Calculated properties

r2SCAN with HSE06 band edges run on MgZnO2 (Pmc21), Au on Mg's site, an ordered alloy (remark: not converged with the cell's size; spin-orbit coupling matters here, and is left out; less sure for a partly filled d or f shell; the host's gap may be too narrow; this method missed its lab check) finished: (+2/+1) level relative to the valence band maximum = 0.82 eV, (+2/+1) level's depth below the conduction band minimum = 3.04 eV
rev-vdW-DF2 on r2SCAN+rVV10 geometries run on PSG with a 1:8 P:Si atomic ratio (modeled as Si₃₂P₄O₇₄), reaction P=O + HCl → P(Cl)-OH of one molecule with one P=O bond, attack on P at one representative 1.45 Å double bond whose O is attached to 1 P, with P–O distances of 1.45, 1.57, 1.57 and 1.58 Å around the attacked atom (remark: barely checked against measurements; the glass is a bond-switching model; probably about 0.2 eV too low, to judge by coupled cluster on molecules) finished: E(TS) − E(free molecule) − E(empty glass) = 1.05 eV, activation energy relative to the molecule's lowest-energy state next to the bond = 1.14 eV
r²SCAN run on Hf (P6₃/mmc), C diffusing interstitially, highest-energy TS for 3D migration, C neighbors: 5 Hf (remark: rough, from a coarse k-mesh) finished: trace of the relaxation volume tensor = 8.4 Å³
PBE0-D3(BJ)//ωB97X-D3(BJ) run on the gas-phase oxidative addition Pt(CH2CHCH2)2 + CH3OH → PtH(CH2CHCH2)2(CH3O) (remark: the same calculation in ωB97M-V missed its lab check on transition metals' reaction enthalpies; a species has a lower, rearranged form) finished: enthalpy of reaction at 298 K = 114.3 kJ/mol
r²SCAN run on Ga-Zn-O in the amorphous phase (Ga:Zn at. ratio 2:1), Zn atom (bonded to 4 O; 3.61 Å from the defect) at interstitial H (charge +1; as a hydroxyl; nearest metals Ga at 2.4 Å, Zn at 2.5 Å, Ga at 2.5 Å, Ga at 2.6 Å and Zn at 3.3 Å) (remark: such values missed their lab check; a learned potential made the glass; the sign means little, as η is near 1) finished: ⁶⁷Zn NQCC (C_Q) = 27.7 MHz, electric field gradient asymmetry parameter = 0.92
r2SCAN with semicore states run on In-Zn-O in the amorphous phase (In:Zn at. ratio 5:1), O atom (bonded to 2 In and 2 Zn at 1.97 to 2.21 Å), non-defective cell, melt-quench realization 5 (remark: such values missed their lab check; a learned potential made the glass) finished: ¹⁷O quadrupolar coupling constant C_Q = 1.76 MHz
PBEsol run on clean (110) surface of molybdenum, band of the skeletal bend at O bonded to C and two Mo (mixed with the Mo-O stretch of O bonded to C and two Mo; one mode per cell) at the reacting site after the step OMe* → H2C=O* + H* (earlier: OMe is adsorbed alone), cell area 1.1 nm² (remark: such values missed their lab check in r2SCAN+rVV10; the product may have lower forms) finished: band position (harmonic approximation) = 351 cm^-1
ωB97X-D3(BJ) run on the gas-phase protolysis Rh(hfac)(CO)2 + CH3CH(CH3)OH → Rh(CH3CH(CH3)O)(CO)2 + Hhfac, Hhfac: hexafluoroacetylacetone (enol), hfac: hexafluoroacetylacetonate finished: ΔrS(298 K, 1 bar) = 11.1 J/(mol K), zero-point energy difference (products minus reactants) = -5.2 kJ/mol
r²SCAN run on amorphous InGaZnO_x (In/Ga/Zn molar ratio 10/1/1), O atom (bonded to 2 In and 1 Ga; 2.87 Å from the defect) at interstitial H (charge -1; as H on metal; nearest metals In at 1.8 Å, In at 2.8 Å, Zn at 2.9 Å, Ga at 3.2 Å and In at 3.2 Å) (remark: such values missed their lab check; a learned potential made the glass; usually not the lowest form at this charge; includes a lasting rearrangement of the glass) finished: ¹⁷O quadrupolar coupling constant C_Q = 5.73 MHz, electric field gradient asymmetry parameter = 0.38
r²SCAN run on added boron atom in amorphous Ti₃₅Si₂₂N₄₃, in one cell, at the most stable site, with nearby atoms Si 1.96, Si 1.99, Si 2.01, Si 2.28, Ti 2.45, Ti 2.73, Ti 2.78 Å away (remark: a learned potential made the glass) finished: q_Bader(B) = -2.04 e, partial atomic volume Ω_B (rough estimate) = 2.0 Å³, greatest distance moved by a host atom (one of the titanium atoms) = 1.01 Å
HISS run on rutile (TiO₂), Pt incorporated on the Ti sublattice, μ_tot(q = +1) = 1 μB, μ_tot(q = 0) = 0 μB (remark: the carrier changes its orbital on the way; depends on the cell's size; the host also self-traps holes; from an extrapolated curve; such barriers missed their lab check, and real ones can be far lower) finished: classical barrier to hole trapping by the defect in charge state 0, from configuration-coordinate curves = 0.00 eV
PBE0-D3(BJ)/SMD//B3LYP-D4 with no outer waters and a literature proton hydration energy run on aqueous half-reaction [Ce(NO3)(H2O)8]³⁺ + e⁻ ⇌ [Ce(NO3)(H2O)7]²⁺ + H2O, ligand, in any protonation state: nitrate (remark: the same calculation in ωB97M-V/SMD missed its lab check; the method's mean absolute error on like measurements is 0.38 V) finished: standard potential E° vs. SHE = 2.81 V
r²SCAN run on C11b-MoSi₂(110)/B1-TaN(111) (7 atomic planes, N-terminated)/C11b-MoSi₂(110) stack, bottom-to-top order, 3:7:3 commensurate interface supercell (surface cells per layer), max. strain 3.3%, layer-to-layer twist of close-packed rows 19°, then 19° (remark: an idealized interface; a layer is distorted or partly rebuilt) finished: vertical distance between the facing atomic planes of TaN and the MoSi₂ above it = 2.99 Å, nearest-neighbour N–Si spacing (minimum) between the TaN and the overlying MoSi₂ = 3.09 Å, nearest-neighbour N–Mo spacing (minimum) between the TaN and the overlying MoSi₂ = 3.38 Å, nearest-neighbour Ta–Si spacing (minimum) between the TaN and the overlying MoSi₂ = 2.60 Å
r²SCAN run on interstitial O at the Σ5 (310)[001] symmetric tilt grain boundary in fcc Cu, O boundary coverage Γ = 1/(0.20 nm²), extension normal to the boundary at 0 K with the in-plane lattice clamped, bicrystal with 40 sites, least width 3.6 Å and 12 Å between adjacent boundaries (remark: not checked against measurements) finished: last normal stress before it first gives way = 10.6 GPa
r2SCAN on r2SCAN+rVV10 geometries run on clean Ge(100)-p(2×2) with buckled dimers, surface Ge atom (bonded to 3 Ge, and to Zr of the adsorbate; 0.3 Å below the adsorbate-free surface's top heavy atom) beside the adsorbed product of the step Zr(NMe2)4 → Zr(NMe2)3* + NMe2*, at a coverage of 0.78/nm² (remark: the product may have lower forms) finished: ground-state QTAIM charge of Ge = -0.33 e, Bader charge on core-ionised Ge, counting the hole's positive charge = -0.60 e
r²SCAN run on GaAs (F4̄3m), Ge on As's site at the Ga core of the 30° Shockley partial, Burgers vector 1/6⟨112⟩, line along ⟨110⟩, glide plane (111), core structure: glide set, with its core atoms paired along the line, one defect per 16.0 Å of line finished: shortest bond length of Ge at the dislocation core in the +1 charge state = 2.36 Å, Löwdin Q(Ge), core site, charge state +1 = -0.17 e, distance from the dislocation core center to the most stable site, q = +1 = 2.1 Å, ΔV/V (Voronoi) of its most favorable site in the clean core (q = +1) = 0.6 %
r²SCAN run on amorphous In-Zn oxide (In:Zn = 1:3), In atom (with a share of the trapped electrons; neighbours O at 2.20, 2.28, 2.29, 2.30 and 2.47 Å; nearest metal Zn at 2.68 Å; 2.16 Å from the defect) at an O vacancy holding one H (charge -1; as H on metal; the missing O was bonded to 1 In and 3 Zn; nearest metals Zn at 1.9 Å, Zn at 2.0 Å, Zn at 2.1 Å, In at 2.2 Å and Zn at 3.1 Å) (remark: such values missed their lab check, which had only other elements; a learned potential made the glass; it may ionize in a larger cell; metals trap two of the electrons, and in HSE06 such forms are almost never as stable as charge +1) finished: nuclear quadrupole interaction constant C_Q(¹¹⁵In) = -241 MHz, electric field gradient asymmetry parameter = 0.55
PBEsol with a finer k-mesh on r2SCAN+rVV10 geometries run on ferroelectric o-phase (Pca21) Hf₀.₅Zr₀.₅O₂ (001) layer between two grounded W (110) contacts, down-polarized monodomain film of 8 cation planes, chemically ordered, abrupt contacts, mismatch taken up by straining the bcc W, cubic fluorite as the zero of P, top contact with a complete Sc layer replacing the outermost cations and 1/2 O missing per cation replaced (remark: the same calculation in HSE06 missed its lab check) finished: electron Schottky barrier height with polarization pointing away from the interface = 2.09 eV, EC − EF at the interface that the polarisation points towards = 1.77 eV, hole barrier height for polarization directed away from the interface = 1.96 eV, hole barrier Φh at the interface with positive bound polarization charge = 2.28 eV
HSE06 (relaxed in HSE06) run on interstitial O in amorphous Ga-Zn oxide (Ga:Zn = 1:5), at a site where it rests at charge 0 as a peroxide ion, with O bonded to Ga at 1.93 Å, Zn at 2.03 Å, Zn at 2.18 Å, and O bonded to Zn at 2.07 Å, Ga at 2.25 Å, Fermi level at the conduction band minimum, against ½O2 (remark: a learned potential made the glass; not checked against measurements, and a related check on crystals missed; one site in one model; includes a lasting rearrangement of the glass) finished: defect formation energy, q = -1 = -0.08 eV, defect formation energy, q = -2 = -1.48 eV
HSE06 run on interstitial O near the interface of SiO2 on 4H-SiC(11-20), 3.5 Å into the amorphous SiO2 from interface 1, bonded to 1 O + 1 Si at charge +1, bonded to 2 Si at charge -2 (remark: one site in one model; the defect moves or rebonds away from this site; this method missed its lab check) finished: isotropic O-17 hyperfine coupling constant of the atom with the largest spin density, charge state -1 = -43.9 MHz
r2SCAN+rVV10//rev-vdW-DF2 run on HCOOH* → COOH* + H* on ethylbenzene-precovered Ru(101̄5) (1.8 molecules/nm²), 1.69 nm² cell, PhEt: ethylbenzene (remark: not checked against measurements; an adsorbed state may be short-lived) finished: reaction energy with each species adsorbed separately = -0.64 eV
rev-vdW-DF2 run on α-cristobalite SiO₂(101) slab bearing 4.9 single silanols (≡Si-OH) per square nanometer of surface, band of the bend of OH bonded to Hf and Si (mixed with the torsion of OH bonded to B; the lower in wavenumber of 2 such; one mode per cell) at the reacting site after the step B-O-H* + Hf(NMe2)4 → B-O-Hf(NMe2)3* + HNMe2 (earlier: BCl3 binds at O-H and loses Cl as HCl, then H2O replaces the grafted group's Cl with OH, releasing HCl (twice)), cell area 1.6 nm² (remark: such values missed their lab check in r2SCAN+rVV10; the product may have lower forms; less sure, as it couples to atoms that were held) finished: band position (harmonic approximation) = 507 cm^-1
ωB97M-V/SMD//B3LYP-D4 with no outer waters run on [Ti(C₆H₄O₂)₂(OH)(H₂O)]⁻ in aqueous solution, distorted octahedral, singlet, ligand bound by 4 phenolic O; ligand, in any protonation state: catecholate finished: highest occupied MO energy = -7.545 eV, ε_LUMO (orbital may be diffuse) = 0.541 eV, solvation energy from a continuum solvent model = -266.9 kJ/mol, μ about the COM = 6.38 D
TASK on r2SCAN geometries run on Ta_Sn-doped Zn₂SnO₄ (P₄₁₂₂) at 6.25% Sn-site occupancy, 7.7×10²⁰ cm⁻³, periodically repeated neutral dopants, lattice constants fixed at the undoped r2SCAN values, no SOC (remark: not checked against measurements) finished: EV(doped) − EV(undoped) with the host cores aligned = -0.032 eV, VBM spectral weight = 96 %, Ta character of the VBM = 0.0 %, EC(doped) − EC(undoped) with the host cores aligned = 0.019 eV, spectral weight retained by the conduction band edge = 98 %, CBM weight on Ta = 0.5 %
TASK on r2SCAN geometries run on Si3Ge (P-4m2) with Ti on 6.25% of the Ge sites (7.5×10²⁰ cm⁻³), ordered alloy, periodic array of neutral dopants, at the undoped r2SCAN lattice, no spin-orbit coupling (remark: not checked against measurements) finished: Ec(0.33 of Γ→Z) − E_CBM in the undoped host = 0.254 eV
optB88-vdW//rev-vdW-DF2 run on Ni(iPr-dad)2 adsorbed on Ni(111), iPr-dad: 1,4-diisopropyl-1,4-diazabutadiene (remark: the same calculation in rev-vdW-DF2 missed its lab check on binding energies) finished: harmonic Gibbs free energy of adsorption at 10 Pa and 200 °C = -1.32 eV, harmonic Gibbs free energy of adsorption at 10 Pa and 300 °C = -0.95 eV, harmonic Gibbs free energy of adsorption at 10 Pa and 400 °C = -0.59 eV
PBEsol run on 8-formula-unit SrTiO₃ perovskite supercell with 6 Ba substituted for Sr and 6 Zr for Ti, one special quasirandom structure, relaxed to σ = 0, space group Cm, pseudocubic a ≤ b ≤ c, single-domain, T = 0 K, constant strain (remark: the same calculation in r2SCAN+rVV10 missed its lab check; the cell is polar, so this may be a frozen ferroelectric's response; omits the quantum motion that keeps real SrTiO3 non-polar) finished: mean static relative permittivity = 77.0, zero-frequency relative permittivity along a = 91.3, static permittivity in the b direction = 91.3, c-axis static dielectric constant = 48.4
HSE06 run on monoclinic ZrO₂ (P2₁/c), Sc incorporated on the Zr sublattice, charge 0, spin 1/2, about C1 symmetry, nucleus: O with 3 Zr at 2.05 to 2.21 Å, 2.7 Å from the atom with the most spin (remark: a lower, rearranged state exists) finished: ¹⁷O A-tensor eigenvalue of smallest magnitude = -0.94 MHz, ¹⁷O A-tensor eigenvalue of intermediate magnitude = -1.38 MHz, ¹⁷O HFC principal value Aii (greatest in magnitude) = -30.6 MHz, core contribution to the ¹⁷O Fermi contact term = 8.25 MHz
DD-PBE0 run on Cl occupying the oxygen site in amorphous 4:2:3 In-Ga-Zn oxide, O site, originally CN = 3 with r(O–In) = 2.05, 2.10, 2.11 Å, EC − EF = 0, w.r.t. ½Cl₂ and ½O₂ (remark: a learned potential made the glass; not checked against measurements; one site in one model; includes a lasting rearrangement of the glass) finished: defect formation energy, q = +1 = 1.76 eV
DD-PBE0 on HSE06 geometries run on monoclinic HfO2 (P21/c), C on O's site next to Mg on Hf's site, charge +1, spin 1/2, on the O site with 3 Hf at a mean 2.08 Å, about C1 symmetry, nucleus: Hf with 6 O at 2.03 to 2.23 Å and 1 C at 2.40 Å, 2.4 Å from the atom with the most spin finished: local spin population from Voronoi analysis = 0.044 electrons
ωB97X-D3(BJ) run on reactant complex of the gas-phase protolysis Ir(hfac)(CO)2 + N2H4 → Ir(NH2NH)(CO)2 + Hhfac, singlet; Hhfac: hexafluoroacetylacetone (enol), hfac: hexafluoroacetylacetonate finished: distance between the Ir and O atoms whose bond is broken in the reaction = 2.07 Å, Mayer bond order for the iridium–oxygen bond that undergoes cleavage in the reaction = 0.42, distance between the H and N atoms whose bond is broken in the reaction = 1.02 Å, Mayer bond order for the hydrogen–nitrogen bond that undergoes cleavage in the reaction = 0.98, Ir-N internuclear distance for the bond formed in going from reactants to products = 2.13 Å, Ir–N Mayer BO (bond made in the reaction) = 0.51
r2SCAN + Landauer transport run on Mn_Si substitutional defect at the Σ5 (310)/[001] symmetric tilt GB in fluorite CoSi₂, boundary loaded with 1.12 solute atoms per nm² (remark: this method missed its lab check on pure metals' clean boundaries; a lower structure may exist; what a magnetic solute adds depends strongly on the functional; may not be converged) finished: change in specific resistance relative to the clean grain boundary = 0.22 fΩ m², specific resistance = 2.57 fΩ m², mean electron reflection probability = 67.2 %, area-normalized Landauer conductance = 0.2610 ×10¹⁵ S/m²